First-principles data

r²SCAN with half a core hole gives an O atom (neighbours Ga at 1.85 Å (which has 4 O), In at 2.02 Å (5 O), Zn at 2.07 Å (4 O)) in low-density a-InGaZnO$_{4}$ (ρ = 4.75 g/cm³) (defect-free quenched configuration #7, spectral broadening 1 eV, measured ZnO peak used as the energy calibration standard) (remark: such values missed their lab check; a learned potential made the glass) an O K-edge onset energy (σ = 0.25 Mb) of 531.23 eV, a center of gravity of the O K-edge absorption from 528 to 548 eV of 538.62 eV, an energy of the 1st of 2 peaks in the oxygen K-edge X-ray absorption spectrum of 536.0 eV and an O K-edge NEXAFS peak energy (2nd peak out of 2) of 539.3 eV.
r²SCAN with half a core hole gives an O atom (neighbours Ga at 1.81 Å (which has 4 O), Ga at 1.91 Å (4 O), Ga at 2.01 Å (6 O); 3.63 Å from the defect) at an O vacancy (charge 0; the missing O was bonded to 3 Ga; nearest metals Ga at 1.4 Å, Ga at 1.8 Å, Ga at 2.2 Å, Ga at 3.4 Å and Ga at 3.4 Å) in amorphous In-Ga oxide (In:Ga = 1:5) (1 eV broadening, energy scale calibrated to ZnO's measured peak) (remark: such values missed their lab check; a learned potential made the glass) an O K-edge onset energy (σ = 0.25 Mb) of 532.74 eV, a center of gravity of the O K-edge absorption from 528 to 548 eV of 539.63 eV, an energy of the 1st of 3 peaks in the oxygen K-edge X-ray absorption spectrum of 534.4 eV, an O K-edge NEXAFS peak energy (2nd peak out of 3) of 540.2 eV and an energy of the 3rd of 3 peaks in the O K-edge XAS spectrum of 543.1 eV.
LAK with a full core hole on r²SCAN geometries predicts that an O atom (neighbours Ga at 1.91 Å (which has 5 O), Zn at 1.97 Å (4 O), Ga at 1.98 Å (4 O), In at 2.23 Å (6 O); 2.34 Å from the defect) at an O vacancy (charge 0; the missing O was bonded to 1 In, 2 Ga and 1 Zn; nearest metals In at 1.6 Å, Ga at 1.6 Å, Ga at 2.7 Å, Zn at 3.1 Å and Ga at 3.2 Å) in amorphous In-Ga-Zn oxide (In:Ga:Zn = 3:2:1) (1 eV broadening, energy scale calibrated to ZnO's measured peak) (remark: such values missed their lab check; a learned potential made the glass; the structure isn't a minimum in HSE06) has an O K-edge onset energy (σ = 0.25 Mb) of 532.34 eV, a center of gravity of the O K-edge absorption from 528 to 548 eV of 538.79 eV, an energy of the 1st of 3 peaks in the oxygen K-edge X-ray absorption spectrum of 534.8 eV, an O K-edge NEXAFS peak energy (2nd peak out of 3) of 537.6 eV and an energy of the 3rd of 3 peaks in the O K-edge XAS spectrum of 540.1 eV.
LAK with a full core hole on r²SCAN geometries gives an O atom (neighbours Zn at 1.89 Å (which has 4 O), Zn at 1.92 Å (4 O), Zn at 2.00 Å (4 O), Zn at 2.13 Å (3 O); 3.31 Å from the defect) at an O vacancy (charge 0; the missing O was bonded to 1 Ga and 2 Zn; nearest metals Zn at 1.6 Å, Zn at 1.6 Å, Ga at 1.6 Å, Zn at 3.3 Å and Zn at 3.4 Å) in amorphous Ga-Zn mixed oxide with a molar Ga-to-Zn ratio of 1:2 (broadening width 1 eV, energies corrected to reproduce the experimental peak in ZnO) (remark: such values missed their lab check; a learned potential made the glass) an O K-edge onset energy (σ = 0.25 Mb) of 531.83 eV, a center of gravity of the O K-edge absorption from 528 to 548 eV of 538.66 eV, an energy of the 1st of 3 peaks in the oxygen K-edge X-ray absorption spectrum of 534.4 eV, an O K-edge NEXAFS peak energy (2nd peak out of 3) of 540.3 eV and an energy of the 3rd of 3 peaks in the O K-edge XAS spectrum of 546.3 eV.
LAK with a full core hole on r²SCAN geometries predicts that an O atom (neighbours Ga at 1.84 Å (which has 4 O), In at 2.20 Å (6 O), In at 2.21 Å (5 O)) in amorphous In-Ga-Zn oxide (In:Ga:Zn = 2:3:1) (defect-free, quenched sample 6, 1 eV broadening, energy scale calibrated to ZnO's measured peak) (remark: such values missed their lab check; a learned potential made the glass) has an O K-edge onset energy (σ = 0.25 Mb) of 531.65 eV, a center of gravity of the O K-edge absorption from 528 to 548 eV of 538.12 eV, an energy of the 1st of 5 peaks in the oxygen K-edge X-ray absorption spectrum of 533.3 eV, an O K-edge NEXAFS peak energy (2nd peak out of 5) of 536.6 eV, an energy of the 3rd of 5 peaks in the O K-edge XAS spectrum of 539.9 eV and a location of the 4th of 5 maxima in the O K-edge absorption cross-section of 542.8 eV.
LAK with a full core hole on r²SCAN geometries predicts that an O atom (neighbours In at 2.13 Å (which has 5 O), In at 2.22 Å (5 O), In at 2.25 Å (5 O), In at 2.31 Å (6 O); 2.76 Å from the defect) at an O vacancy (charge +2; the missing O was bonded to 3 In; nearest metals In at 2.2 Å, In at 2.2 Å, In at 2.8 Å, In at 3.3 Å and In at 3.6 Å) in amorphous In-Zn mixed oxide with a molar In-to-Zn ratio of 2:1 (broadening width 1 eV, energies corrected to reproduce the experimental peak in ZnO) (remark: such values missed their lab check; a learned potential made the glass; includes a lasting rearrangement of the glass) has an O K-edge onset energy (σ = 0.25 Mb) of 531.33 eV, a center of gravity of the O K-edge absorption from 528 to 548 eV of 538.00 eV, an energy of the 1st of 3 peaks in the oxygen K-edge X-ray absorption spectrum of 533.4 eV, an O K-edge NEXAFS peak energy (2nd peak out of 3) of 538.6 eV and an energy of the 3rd of 3 peaks in the O K-edge XAS spectrum of 542.7 eV.
r²SCAN with a full core hole gives an O atom (of a hydroxyl; neighbours Zn at 1.97 Å (which has 5 O), Zn at 2.05 Å (5 O), Zn at 2.09 Å (5 O); H at 0.969 Å; 0.97 Å from the defect) at interstitial H (charge +1; as a hydroxyl; nearest metals Zn at 2.4 Å, Zn at 2.5 Å, Zn at 2.5 Å, Zn at 2.6 Å and Zn at 2.6 Å) in amorphous In-Zn mixed oxide with a molar In-to-Zn ratio of 1:5 (broadening width 1 eV, energies corrected to reproduce the experimental peak in ZnO) (remark: such values missed their lab check; a learned potential made the glass; includes a lasting rearrangement of the glass) an O K-edge onset energy (σ = 0.25 Mb) of 533.40 eV, a center of gravity of the O K-edge absorption from 528 to 548 eV of 539.63 eV and an E$_{peak}$ of the O K-edge absorption (single peak) of 538.7 eV.